DFT results

Formula & Case & Functional & Remark & Result \\
\hline
gaseous Fe(CO)3(SMe2)⁻ & anion of: tricarbonyl(dimethyl sulfide)iron & ωB97M-V//ωB97X-D3(BJ) & - & spin multiplicity of the ground state 2 \\
gaseous RuF2(CO)2⁻ & anion of: dicarbonyldifluororuthenium & ωB97M-V//ωB97X-D3(BJ) & - & spin multiplicity of the ground state 2 \\
gaseous WO⁺ & cation of: tungsten monoxide & ωB97M-V//ωB97X-D3(BJ) & - & spin multiplicity of the ground state 4 \\
gaseous Ir(dmae)3 & dmae: 2-dimethylaminoethoxo & ωB97M-V//PBE0-D3(BJ) & - & ground-state spin multiplicity 1 \\
gaseous TiFCl & name: chlorofluorotitanium & ωB97M-V//ωB97X-D3(BJ) & - & spin multiplicity of the ground state 3 \\
gaseous MoO2(Me-amd)⁺ & cation of: (N,N'-dimethylacetamidinato)dioxomolybdenum & ωB97M-V//ωB97X-D3(BJ) & - & spin multiplicity of the ground state 1 \\
gaseous CoI(CO)2⁺ & cation of: dicarbonyliodocobalt & ωB97M-V//ωB97X-D3(BJ) & a ground state's spin is unsure & spin multiplicity of the ground state 4 \\
gaseous SiMe(OSiH3) & name: methyl(siloxo)silicon & ωB97M-V//ωB97X-D3(BJ) & - & spin multiplicity of the ground state 1 \\
gaseous Cu(CO)⁻ & in loosely held pieces, anion of: carbonylcopper & ωB97M-V//ωB97X-D3(BJ) & a ground state's spin is unsure & spin multiplicity of the ground state 1 \\
gaseous AlMe2(NMe3)⁻ & anion of: dimethyl(trimethylamine)aluminium & ωB97M-V//ωB97X-D3(BJ) & - & spin multiplicity of the ground state 1 \\
gaseous PtO2⁺ & cation of: platinum dioxide & ωB97M-V//ωB97X-D3(BJ) & spin-contaminated & spin multiplicity of the ground state 2 \\
gaseous IrClBr2⁻ & anion of: dibromochloroiridium & ωB97M-V//ωB97X-D3(BJ) & a ground state's spin is unsure & spin multiplicity of the ground state 2 \\
gaseous IrMeCl2⁺ & cation of: dichloro(methyl)iridium & ωB97M-V//ωB97X-D3(BJ) & a ground state's spin is unsure & spin multiplicity of the ground state 4 \\
gaseous HfClBr2⁻ & anion of: dibromochlorohafnium & ωB97M-V//ωB97X-D3(BJ) & - & spin multiplicity of the ground state 1 \\
gaseous VCl3(NMe2)⁺ & cation of: trichloro(dimethylamido)vanadium & ωB97M-V//ωB97X-D3(BJ) & - & spin multiplicity of the ground state 1 \\
gaseous WO2F & - & ωB97M-V//PBE0-D3(BJ) & - & ground-state spin multiplicity 2 \\
gaseous Sn(EtCp)2 & - & ωB97M-V//PBE0-D3(BJ) & - & ground-state spin multiplicity 1 \\
gaseous Rh(SiH3)(CO)⁺ & cation of: carbonyl(silyl)rhodium & ωB97M-V//ωB97X-D3(BJ) & - & spin multiplicity of the ground state 2 \\
gaseous MoHCl3⁺ & cation of: trichlorohydridomolybdenum & ωB97M-V//ωB97X-D3(BJ) & - & spin multiplicity of the ground state 2 \\
gaseous Ta(NEt2)3 & name: tris(diethylamido)tantalum & ωB97M-V//ωB97X-D3(BJ) & - & spin multiplicity of the ground state 1 \\
gaseous HfH⁻ & anion of: hafnium monohydride & ωB97M-V//ωB97X-D3(BJ) & - & spin multiplicity of the ground state 3 \\
gaseous RuCl3(NH2)⁺ & cation of: amidotrichlororuthenium & ωB97M-V//ωB97X-D3(BJ) & - & spin multiplicity of the ground state 2 \\
gaseous RuCp(allyl)⁻ & anion of: (allyl)(cyclopentadienyl)ruthenium & ωB97M-V//ωB97X-D3(BJ) & - & spin multiplicity of the ground state 2 \\
gaseous HfCp2Br⁻ & anion of: bromobis(cyclopentadienyl)hafnium & ωB97M-V//ωB97X-D3(BJ) & - & spin multiplicity of the ground state 1 \\